formula  space group  theory  result
monoclinic Mg₂CdSe₃  Cc  r²SCAN+rVV10  m_h at 9° to the (001) plane normal 0.78 m_0; effective mass of holes at 9° to the a-axis 1.4 m_0; hole effective mass along b 1.7 m_0
monoclinic BaCaCuF₇  P2₁/c  r2SCAN  effective mass of holes at 6° to the a-axis 10 m_0; m_h at 6° to the (001) plane normal 26 m_0